Simulation summary

compound & symmetry & system & method & remark & result \\
\hline
monoclinic GaBi (gallium bismuthide) & P2/m & - & r2SCAN meta-GGA & doubtful & density of states within about 0.4 eV of the Fermi level 0.434 states/eV per atom \\
C14 Co2Ta & P63/mmc & - & r2SCAN+rVV10 & - & density of states within about 0.4 eV of the Fermi level 1.236 states/eV per atom; spin polarisation near the Fermi level -15.78 %; largest spin moment on one atom 1.665 μB \\
orthorhombic AlIn3N2P2 & Pmm2 & - & GGA-PBEsol & - & density of states within about 0.4 eV of the Fermi level 0.097 states/eV per atom \\
InSb-IV & Cmcm & Zr substituting for In (site 2 of 2), 1 in 12 & GGA-PBEsol & - & density of states within about 0.4 eV of the Fermi level 0.423 states/eV per atom \\
trigonal C2Hf5N4Ti & P-3m1 & neutral V_{Hf} (site 1 of 3), 36-site supercell & r2SCAN meta-GGA & - & density of states within about 0.4 eV of the Fermi level 0.203 states/eV per atom \\
tetragonal AgCu2SbSe4 & I-42m & - & DFT-LDA & - & density of states within about 0.4 eV of the Fermi level 0.307 states/eV per atom \\
monoclinic Mg5Pd6Sn & P2/m & Li_{Pd} (next to 7 Mg, 6 Pd and 1 Sn), substituted fraction x = 1/12 & WC & - & density of states within about 0.4 eV of the Fermi level 0.366 states/eV per atom \\
ZrNbTe4 & C2/m & - & rVV10 & - & density of states within about 0.4 eV of the Fermi level 0.607 states/eV per atom \\
Zr8C4O3 & C2/m & neutral C vacancy (site 1 of 3), 30-atom cell & r2SCAN+SOC & - & density of states within about 0.4 eV of the Fermi level 0.417 states/eV per atom \\
tetragonal BaNb4O6 & P4/mmm & Sr_{Ba}, substituted fraction x = 1/4 & SG4 & - & density of states within about 0.4 eV of the Fermi level 0.269 states/eV per atom \\
hexagonal NbC2 (niobium dicarbide) & P63/mmc & - & DFT-LDA & - & density of states within about 0.4 eV of the Fermi level 0.380 states/eV per atom \\
trigonal C3Nb4TaV & P3m1 & neutral Ta_{i}, 36-site supercell & TM & - & density of states within about 0.4 eV of the Fermi level 0.517 states/eV per atom \\
triclinic Pt4S5SeTe2 & P1 & - & rVV10 & - & density of states within about 0.4 eV of the Fermi level 0.263 states/eV per atom; energy of mixing from Pt2Se3Te and Pt2S3Te in the Cm structure 3.603 meV/atom \\
η2-AlCu & C2/m & Hg_{Al} (next to 3 Al and 8 Cu), with 5% mercury & r2SCAN meta-GGA & - & density of states within about 0.4 eV of the Fermi level 0.210 states/eV per atom \\
Y3AlO & Pm-3m & La substituting for Y, 1 in 24 & r2SCAN meta-GGA & - & density of states within about 0.4 eV of the Fermi level 0.561 states/eV per atom \\
tetragonal As2FeRhSr & I-4m2 & - & MS-B86bl & - & density of states within about 0.4 eV of the Fermi level 0.455 states/eV per atom \\
Ti7NbMo2Ni2 & I4mm & - & HSEsol & - & density of states within about 0.4 eV of the Fermi level 0.914 states/eV per atom; energy of mixing from Ti4MoNi and Nb4MoNi in the P4/mmm structure 7.383 meV/atom \\
orthorhombic AuBa2Cu & Pmc21 & neutral V_{Cu}, 32-site supercell & r2SCAN meta-GGA & - & density of states within about 0.4 eV of the Fermi level 0.686 states/eV per atom \\
MgTiIrPt & I-4m2 & - & r2SCAN+rVV10 & doubtful: the average over energy may be far from the value at the Fermi level itself, and can even change the other way & density of states within about 0.4 eV of the Fermi level 0.315 states/eV per atom \\
orthorhombic PtGe2 (platinum digermanide) & Pnnm & - & WC & - & density of states within about 0.4 eV of the Fermi level 0.390 states/eV per atom \\
orthorhombic N11OTa6Y3 & Amm2 & short dopant–dopant distance & r2SCAN meta-GGA & - & density of states within about 0.4 eV of the Fermi level 0.180 states/eV per atom; interaction energy of the pair (negative for attraction) 0.062 eV \\
rhombohedral La3S8Y5 & R-3m & neutral V_{La}, 32-site supercell & r2SCAN meta-GGA & - & density of states within about 0.4 eV of the Fermi level 0.420 states/eV per atom \\
Ta3Nb5As3P5 & P1 & Bi substituting for P (next to 6 Nb), 1 in 10 & r2SCAN meta-GGA & - & density of states within about 0.4 eV of the Fermi level 0.224 states/eV per atom \\
orthorhombic B4CoFe6Mn & Cmm2 & neutral C_{i}, 36-site supercell & r2SCAN+rVV10 & - & density of states within about 0.4 eV of the Fermi level 0.469 states/eV per atom; spin polarisation near the Fermi level -34.52 %; net spin moment of the cell 52.25 μB; largest spin moment on one atom 2.798 μB \\